{"compound": "bare (100) face of TiN", "system": "reaction Ru(cymene)(chd) → Ru(chd)* + cymene* (Ru(cymene)(chd) = (1,3-cyclohexadiene)(p-cymene)ruthenium) at a full inhibitor layer of aniline (bound by aniline → C6H6N* + ½ H2; 4.5 per nm²), 1.78 nm² cell, gas at 10 Pa", "method": "transition-state theory on r²SCAN+rVV10", "remark": "not checked against measurements; a surface atom is drawn up, over an unknown barrier; from a constrained structure, not a true saddle; its electronic state is in doubt; the final products' energy is unknown; with estimated vibrations", "log10 of the net rate per site in s⁻¹, ignoring competing reactions (150 °C)": -63.0, "log10 of the net rate per site in s⁻¹, ignoring competing reactions (250 °C)": -51.4, "log10 of the net rate per site in s⁻¹, ignoring competing reactions (350 °C)": -43.6}
{"compound": "amorphous Si₂N₂O with surface coverages of 1.7 nm⁻² for NH₂, 3.4 nm⁻² for OH and 3.4 nm⁻² for NH", "system": "reaction O-H* + Ru(dmbd)(CO)3 → O-Ru(CO)3(dmbd·H)* (Ru(dmbd)(CO)3 = tricarbonyl(2,3-dimethylbutadiene)ruthenium), 1.18 nm² cell", "method": "HSE06-D3(BJ)//r²SCAN+rVV10", "remark": "not checked against measurements; its edge-sharing tetrahedra may be unusually reactive; one patch of a glass that a learned potential made; the slab has a lower form", "reaction energy (from the separated reactants to the adsorbed products, with the surface annealed) [eV]": -0.31}
{"compound": "OH-terminated amorphous SiO₂ (4.1 OH nm⁻²)", "system": "reaction O-H* + Ru(EtCp)2 → O-Ru(EtCp)* + EtCpH (Ru(EtCp)2 = bis(ethylcyclopentadienyl)ruthenium) at a full inhibitor layer of (dimethylamino)dimethyl(3,3,3-trifluoropropyl)silane (bound by SiMe2(C2H4CF3)(NMe2) + H* → SiC5H10F3* + C2H7N; 2.1 per nm²), less one molecule per cell,, 1.45 nm² cell", "method": "ωB97M-V//r²SCAN+rVV10", "remark": "not checked against measurements; one patch of a glass that a learned potential made; the slab has a lower form", "reaction energy (from the separated reactants to the adsorbed products) [eV]": 0.40, "reaction energy (from the separated reactants to the separated products) [eV]": 1.77}
{"compound": "bare Cu(111)", "system": "reaction RuO4 → RuO3* + O* at a full inhibitor layer of butyltrihydroxysilane (bound by Si(nBu)(OH)3 → SiC4H11O3* + ½ H2; 5.4 per nm²), 1.48 nm² cell", "method": "optB88-vdW//r²SCAN+rVV10", "remark": "not checked against measurements; a higher saddle may lie on the way; from a constrained structure, not a true saddle; the inhibitors move aside, over an unknown barrier; the reference layer relaxed to a lower form", "transition-state energy (relative to the separated reactants) [eV]": 2.58, "activation barrier (from the adsorbed state) [eV]": 3.08, "shift of the transition-state energy by the inhibitor (inhibited less uninhibited surface, each at its best site) [eV]": 4.48}
{"compound": "a-MoO₃ with 4.1 OH/nm² (Mo native oxide model)", "system": "reaction O-H* + HfCl4 → O-HfCl3* + HCl at a full inhibitor layer of bis(dimethylamino)dimethylsilane (bound by SiMe2(NMe2)2 + H* → SiC4H12N* + C2H7N; 2.0 per nm²), less one molecule per cell,, 1.46 nm² cell", "method": "optB88-vdW//r²SCAN+rVV10", "remark": "not checked against measurements; an unconfirmed saddle; one patch of a glass that a learned potential made", "transition-state energy (relative to the separated reactants) [eV]": -0.74, "activation barrier (from the adsorbed state) [eV]": 0.53, "shift of the transition-state energy by the inhibitor (inhibited less uninhibited surface, each at its best site) [eV]": -0.08}
{"compound": "amorphous Al₂O₃ with 7.2 OH/nm², functionalized by O-H* + MoOF₄ → O-MoOF₃* + HF", "system": "reaction MoOF3* + H2 → MoHOF2* + HF, 1.11 nm² cell, gas at 10 Pa", "method": "transition-state theory on ωB97M-V//r²SCAN+rVV10", "remark": "not checked against measurements; a lower path may exist; one patch of a glass that a learned potential made; the slab has a lower form", "log10 of the net rate per site in s⁻¹, ignoring competing reactions (150 °C)": -14.2, "log10 of the net rate per site in s⁻¹, ignoring competing reactions (250 °C)": -11.0, "log10 of the net rate per site in s⁻¹, ignoring competing reactions (350 °C)": -8.9, "log10 of the net rate per site in s⁻¹, ignoring competing reactions (450 °C)": -7.3}
{"compound": "bare Si-Co-Si-terminated CoSi₂(111) surface", "system": "reaction Hf(NMe2)4 → Hf(NMe2)3* + NMe2* (Hf(NMe2)4 = tetrakis(dimethylamido)hafnium) at a full inhibitor layer of (dimethylamino)trimethylsilane (bound by SiMe3(NMe2) → SiC5H14N* + H*; 2.7 per nm²), 1.10 nm² cell, gas at 10 Pa", "method": "transition-state theory on rev-vdW-DF2//r²SCAN+rVV10", "remark": "not checked against measurements; a surface atom is drawn up, over an unknown barrier; from a constrained structure, not a true saddle; the final products' energy is unknown; with estimated vibrations", "log10 of the net rate per site in s⁻¹, ignoring competing reactions (150 °C)": -53.9, "log10 of the net rate per site in s⁻¹, ignoring competing reactions (250 °C)": -45.1, "log10 of the net rate per site in s⁻¹, ignoring competing reactions (350 °C)": -39.1}
{"compound": "OH-terminated amorphous HfO₂ (6.7 OH nm⁻²)", "system": "reaction [C2H4S2]H* + Hf(NMe2)4 → [C2H4S2]Hf(NMe2)3* + HNMe2 (Hf(NMe2)4 = tetrakis(dimethylamido)hafnium) at a full inhibitor layer of 1,2-ethanedithiol (bound by ethanedithiol + OH* → C2H5S2* + H2O; 3.3 per nm²), less one molecule per cell,, 1.19 nm² cell", "method": "HSE06-D3(BJ)//r²SCAN+rVV10", "remark": "not checked against measurements; one patch of a glass that a learned potential made", "transition-state energy (relative to the separated reactants) [eV]": -0.79, "reaction energy (from the separated reactants to the adsorbed products) [eV]": -1.54, "reaction energy (from the separated reactants to the separated products) [eV]": -0.92}
{"compound": "bare W(110)", "system": "dimethylbis(methylcyclopentadienyl)hafnium adsorbed on a full inhibitor layer of acetylacetone (enol) (bound by Hacac → C5H7O2* + ½ H2; 2.7 per nm²), less one molecule per cell,, 1.48 nm² cell", "method": "r²SCAN+rVV10", "shortest distance from the molecule's C to the surface's W [Å]": 2.26, "height of the precursor's Hf above the undisturbed layer's top heavy atom [Å]": 1.1, "net Bader charge of the adsorbed molecule [e]": -1.06}
{"compound": "amorphous Si₃N₄ with surface densities of 4.3 NH₂ and 4.3 NH per nm²", "system": "reaction CCTBA → Co2(CO)5(C6H10)* + CO (CCTBA = dicobalt hexacarbonyl tert-butylacetylene), 1.16 nm² cell", "method": "HSE06-D3(BJ)//r²SCAN+rVV10", "remark": "r2SCAN+rVV10 missed its lab check on barriers; its edge-sharing tetrahedra may be unusually reactive; its electronic state is in doubt; one patch of a glass that a learned potential made; the reference surface relaxed to a lower form; the slab has a lower form", "transition-state energy (relative to the separated reactants) [eV]": 0.28}
{"compound": "disordered RuO2 layer on Ru(0001), with 3.8 OH per nm² (a model of ruthenium's native oxide), carrying the product of MoCl5 → MoCl4* + Cl*", "system": "H2 adsorbed, 1.57 nm² cell", "method": "RPBE//r²SCAN+rVV10", "remark": "not checked against measurements; a structure isn't fully relaxed; its electronic state is in doubt; one patch of a glass that a learned potential made; the precursor's own reaction is doubtful", "molecular adsorption energy (negative if bound) [eV]": 0.03}
{"compound": "pristine Co(0001)", "system": "trichloro(cyclopentadienyl)hafnium adsorbed, 0.84 nm² cell, gas at 10 Pa", "method": "transition-state theory on r²SCAN+rVV10", "log10 of the equilibrium fractional coverage by the intact molecule, ignoring reactions (250 °C)": 0.0}